Simulation summary

r2SCAN meta-GGA predicts that Ge4V3Zr2 [#62] has a ΔEf of -0.7 eV atom⁻¹.

r2SCAN meta-GGA gives Al4Fe5W [#123] a N(EF) of 0.52 per eV per atom.

r2SCAN meta-GGA gives ClN3Pb [#11] a me* at 4° from a of 0.37 mₑ, an electron effective mass along b of 1.5 mₑ and an electron effective mass along a direction 4° from the reciprocal axis c* of 2.6 mₑ.

r2SCAN meta-GGA gives ThAg2P2 [P-3m1] a ΔEf of -0.8 eV atom⁻¹.

r²SCAN+U gives CoCr2GaO6 [#146] a magnetic moment per atom of 0.6 μB per atom.

r²SCAN+rVV10 gives As2GeRb2 [#72] an energy separation between the two highest valence bands of 0.45 eV.

r²SCAN+U+rVV10 gives Br12Cu5Pu [#12] an average Bader volume of Cu of 12.5 Å³, an average Bader volume of Pu of 19.1 Å³ and an average Bader volume of Br of 31.7 Å³.

r2SCAN meta-GGA predicts that RhSbTe [#29] has a hole eff. mass (b direction) of 0.29 mₑ, a hole effective mass along the a axis of 0.32 mₑ and a mh* along c of 0.36 mₑ.